Computed values

r2SCAN+rVV10 gives a (001) slab of Hg2SnSe4 in I-4, no. 82 a molecular adsorption energy of H2 with the functional used of -0.07 eV.